Compound  System  Functional  Remark  W-Cl distance at the transition state (a bond that the reaction breaks) [Å]  Lower bound on the transition state's imaginary frequency [cm-1]
bare Al(111)  reaction WCl4* → WCl3* + Cl* (further dissociation; following WCl5 → WCl4* + Cl*; the grafted W is bonded to four Al of the surface), 1.10 nm² cell  r2SCAN+rVV10  the saddle may be that of another motion  4.28  60